DFT results

With HSE06//r2SCAN+rVV10, we obtain for the reaction 1/2 F2(g) → F(surface) on F-adsorbed GaN(10-10) (θ = 8.1 F/nm², initially adsorbate-free surface) (0.99 nm² cell) (remark: not checked against measurements; a rebuilt layer, which a real surface needn't reach) a mean differential reaction energy over the range from zero to this coverage of -3.44 eV and an interval-averaged reaction energy (coverage from 6.1/nm² to the current coverage) of -3.98 eV. With rev-vdW-DF2//r2SCAN+rVV10, we obtain for the reaction HF(g) → HF(surface, split or whole) on HF-adsorbed β-Si3N4(0001) (rearranged, initially clean, 2.7 molecules/nm²) (1.50 nm² cell) (remark: not checked against measurements; a rebuilt layer, which a real surface needn't reach; its edge-sharing tetrahedra may be unusually reactive) a mean differential reaction energy over the range from zero to this coverage of -3.80 eV and an interval-averaged reaction energy (coverage from 1.3/nm² to the current coverage) of -3.60 eV.